Task: estimate the HSE06 on r2SCAN geometries result for an In atom (with a share of the trapped electrons; neighbours O at 2.07, 2.28, 2.29 and 2.37 Å; nearest metal Zn at 2.73 Å; 2.83 Å from the defect) at interstitial H (charge -1; as a hydroxyl; nearest metals Zn at 2.4 Å, Ga at 2.4 Å, Ga at 2.5 Å, Ga at 2.6 Å and In at 2.7 Å) in low-density amorphous InGaZnO4 (5.53 g/cm³) (remark: such values missed their lab check, which had only other elements; a learned potential made the glass; metals trap two of the electrons, and in HSE06 such forms are almost never as stable as charge +1; includes a lasting rearrangement of the glass).
Answer: ¹¹⁵In quadrupolar coupling constant C_Q -359 MHz and quadrupolar asymmetry parameter ηQ 0.21

Task: estimate the LAK on r2SCAN geometries result for an In atom (bonded to 5 O and 1 H; to 6 O without the defect; 2.15 Å from the defect) at an O vacancy holding two H (charge +2; as one H on metal and a hydroxyl; the missing O was bonded to 1 In, 1 Ga and 1 Zn; nearest metals Ga at 1.8 Å, Zn at 2.1 Å, In at 2.1 Å, Ga at 3.0 Å and Zn at 3.6 Å) in amorphous indium gallium zinc oxide with an atomic ratio of In:Ga:Zn = 2:1:1 (remark: such values missed their lab check, which had only other elements; a learned potential made the glass; includes a lasting rearrangement of the glass).
Answer: ¹¹⁵In quadrupolar coupling constant C_Q -254 MHz

Task: estimate the LAK on r2SCAN geometries result for an In atom (bonded to 6 O; 3.55 Å from the defect) at an O vacancy (charge +2; the missing O was bonded to 4 In; nearest metals In at 1.8 Å, In at 2.3 Å, In at 2.7 Å, In at 2.7 Å and In at 3.4 Å) in amorphous ternary oxide containing indium and zinc in a mole ratio of 1 to 1 (remark: such values missed their lab check, which had only other elements; a learned potential made the glass; the structure isn't a minimum in HSE06; includes a lasting rearrangement of the glass).
Answer: ¹¹⁵In quadrupolar coupling constant C_Q 212 MHz

Task: estimate the r²SCAN result for an In atom (bonded to 6 O at 2.04 to 2.39 Å) in non-crystalline In2O3 (defect-free, quenched sample 1) (remark: such values missed their lab check, which had only other elements; a learned potential made the glass; the sign means little, as η is near 1).
Answer: ¹¹⁵In quadrupolar coupling constant C_Q 272 MHz and quadrupolar asymmetry parameter ηQ 0.93

Q: What does r²SCAN give for an In atom (bonded to 5 O; 2.94 Å from the defect) at interstitial H (charge -1; as a hydroxyl; nearest metals Ga at 2.4 Å, Ga at 2.4 Å, Ga at 2.6 Å, In at 2.9 Å and In at 3.1 Å) in amorphous ternary oxide containing indium and gallium in a mole ratio of 1 to 1 (remark: such values missed their lab check, which had only other elements; a learned potential made the glass; it may ionize in a larger cell; metals trap two of the electrons, and in HSE06 such forms are almost never as stable as charge +1; includes a lasting rearrangement of the glass)?
A: The ¹¹⁵In quadrupolar coupling constant C_Q is -348 MHz and the quadrupolar asymmetry parameter ηQ is 0.61.

Q: What does HSE06 on r2SCAN geometries give for an In atom (bonded to 5 O; to 6 O without the defect; 3.93 Å from the defect) at an O vacancy holding two H (charge 0; as two H on metals; the missing O was bonded to 4 In; nearest metals In at 2.1 Å, In at 2.2 Å, In at 2.7 Å, In at 3.0 Å and In at 3.5 Å) in amorphous ternary oxide containing indium and zinc in a mole ratio of 2 to 1 (remark: such values missed their lab check, which had only other elements; a learned potential made the glass; the structure isn't a minimum in HSE06)?
A: The ¹¹⁵In quadrupolar coupling constant C_Q is 200 MHz.

Task: estimate the r²SCAN result for an In atom (bonded to 6 O; 2.85 Å from the defect) at interstitial H (charge -1; as H on metal; nearest metals Zn at 1.6 Å, In at 1.9 Å, Ga at 2.8 Å, In at 2.9 Å and In at 2.9 Å) in amorphous indium gallium zinc oxide with an atomic ratio of In:Ga:Zn = 1:2:1 (remark: such values missed their lab check, which had only other elements; a learned potential made the glass; usually not the lowest form at this charge).
Answer: ¹¹⁵In quadrupolar coupling constant C_Q 148 MHz and quadrupolar asymmetry parameter ηQ 0.65

Task: estimate the HSE06 on r2SCAN geometries result for an In atom (with a share of the trapped electrons; neighbours O at 2.11, 2.24, 2.30 and 2.32 Å; nearest metal Zn at 2.89 Å; 1.76 Å from the defect) at an O vacancy (charge 0; the missing O was bonded to 1 In, 1 Ga and 1 Zn; nearest metals Ga at 1.7 Å, In at 1.8 Å, Zn at 2.5 Å, Zn at 3.3 Å and Zn at 3.5 Å) in amorphous indium gallium zinc oxide with an atomic ratio of In:Ga:Zn = 1:3:6 (remark: such values missed their lab check, which had only other elements; a learned potential made the glass).
Answer: ¹¹⁵In quadrupolar coupling constant C_Q -250 MHz and quadrupolar asymmetry parameter ηQ 0.23

Q: What does r²SCAN give for an In atom (bonded to 5 O; 3.36 Å from the defect) at an O vacancy (charge 0; the missing O was bonded to 3 In; nearest metals In at 1.5 Å, In at 2.1 Å, In at 2.5 Å, Zn at 2.8 Å and Zn at 3.3 Å) in amorphous indium gallium zinc oxide with an atomic ratio of In:Ga:Zn = 4:2:3 (remark: such values missed their lab check, which had only other elements; a learned potential made the glass)?
A: The ¹¹⁵In quadrupolar coupling constant C_Q is -77 MHz and the quadrupolar asymmetry parameter ηQ is 0.58.

Q: What does r²SCAN give for an In atom (bonded to 6 O at 2.08 to 2.63 Å) in amorphous indium gallium zinc oxide with an atomic ratio of In:Ga:Zn = 2:1:2 (defect-free, quenched sample 2) (remark: such values missed their lab check, which had only other elements; a learned potential made the glass)?
A: The ¹¹⁵In quadrupolar coupling constant C_Q is -130 MHz and the quadrupolar asymmetry parameter ηQ is 0.64.

Q: What does HSE06 on r2SCAN geometries give for an In atom (bonded to 5 O; to 6 O without the defect; 2.45 Å from the defect) at an O vacancy (charge 0; the missing O was bonded to 3 In and 1 Ga; nearest metals Ga at 1.5 Å, In at 1.8 Å, In at 2.4 Å, In at 3.3 Å and Ga at 3.3 Å) in amorphous ternary oxide containing indium and gallium in a mole ratio of 3 to 1 (remark: such values missed their lab check, which had only other elements; a learned potential made the glass)?
A: The ¹¹⁵In quadrupolar coupling constant C_Q is 142 MHz.

Task: estimate the r2SCAN with semicore states result for an In atom (bonded to 5 O at 2.05 to 2.47 Å) in amorphous indium gallium zinc oxide with an atomic ratio of In:Ga:Zn = 4:1:1 (defect-free, quenched sample 3) (remark: such values missed their lab check, which had only other elements; a learned potential made the glass).
Answer: ¹¹⁵In quadrupolar coupling constant C_Q -274 MHz